Computed values

| crystal | space group | case | method | remark | result | experiment |
|---|---|---|---|---|---|---|
| Sn2BiScSe2S3 | Cm | +2.4% biaxial strain parallel to (001) | PET-OMat-S (machine-learned potential) | - | ΔE vs. the undeformed cell 8.160 meV/atom; ⟨σ∥⟩ (tension positive) 1.887 GPa | - |
| C10H14O4Pt | P-1 | -2.4% biaxial strain parallel to (001) | HSE06+D3 | doubtful | directionally averaged hole effective mass (harmonic mean) 1.870 m_0 | - |
| NbMo3S7Se | P3m1 | - | HSE06+D3(BJ) | - | E_f -1.07 eV/atom | - |
| ZrTe5 | Cmcm | - | SevenNet-l3i5 (machine-learned potential) | doubtful: it includes the strain energy of another functional's geometry | E_f -0.51 eV/atom | - |
| CaPbSeO6 | P312 | - | TASK | doubtful | directionally averaged hole effective mass (harmonic mean) 4.735 m_0 | - |
| chalcopyrite CdSnAs2 | - | - | PET-MAD-S 1.6 (machine-learned potential) | - | E_f -0.20 eV/atom | formation enthalpy = -60.7 kJ/mol, or -0.157 eV/atom |
| Ir3Co5 | Pmm2 | - | PBEsol | doubtful | magnetization M 0.84 μB per atom | - |
| CsNa2Bi | Pmmn | lattice fixed to that of RbNa2Bi | LDA | doubtful: the gap is so narrow that the bands may be crossed or inverted | theoretical lowest direct bandgap 0.141 eV | - |
| Ta5Ni | P4/mmm | - | PBEsol+SOC | - | electronic density of states near the Fermi level (within about 0.2 eV) 1.198 states/eV per atom | - |
| Au3Ni4Si | P4/mmm | at p = 9 GPa | PBEsol | - | mean atomic volume 12.4 A^3/atom | - |
| orthorhombic-I HfO2 | - | shear strain of +3% between the [001] and [010] directions | AK13 | - | directionally averaged hole effective mass (harmonic mean) 2.515 m_0 | - |
| SiCl3 | R-3 | -0.8% biaxial strain parallel to (0001) | r2SCAN+D3(BJ) | - | directionally averaged hole effective mass (harmonic mean) 2.361 m_0; ΔE vs. the undeformed cell 0.540 meV/atom; ⟨σ∥⟩ (tension positive) -0.187 GPa | - |